DFT results

DFT-PBEsol run on wurtzite boron monophosphide (space group P6₃mc), (101̄0) biaxial strain, ε = +1% finished: E_strained − E_unstrained = 3.177 meV/atom, mean in-plane stress σ∥ (positive = tensile) = 4.385 GPa
DD-RSH-CAM run on MgCdSSe (space group R3m), (0001) biaxial strain, ε = -2.25% finished: theoretical band gap Eg = 2.7 eV
HSE06+D3(BJ) run on ZrPtSe₃Te (space group P3m1) finished: V/N = 23 Å³/atom
DFT-PBEsol run on LaIn₂NC₂ (space group P3̄m1) finished: near-Fermi-level density of states (DOS, window half-width ≈ 0.2 eV) = 0.803 states/eV per atom